First-principles data

A (001) slab of Mg₂N₇O₂Sc₂Ti₅ in #139 was studied in r²SCAN, where its r2SCAN energy change on adsorption of H₂ without dissociation equals -0.08 eV.